Calculated properties

Q: What does HSE06 give for Cs4Ca2Cl4IBr3 (Amm2) (-0.5% [010] uniaxial strain)?
A: The volume is 39.4 Å³/atom.